scission of surface-bound (CH3)2NNH2 into surface-bound N(CH3)2 and NH2 on Mo(110) predosed with F to 10.7 atoms/nm², periodic surface cell of 1.12 square nanometres by harmonic transition-state theory on optB88-vdW//rev-vdW-DF2 (remark: the same calculation in rev-vdW-DF2 missed its lab check on clean surfaces' barriers; the layer has a lower arrangement that the search missed; the layer rearranges into a higher form than its reference, and a lower one may exist; any barrier to entering the layer is left out; may be too fast, as any rise to the separated fragments isn't counted) => log₁₀ of the reaction probability per gas-surface collision at 300 °C, without blocking by the layer 0.0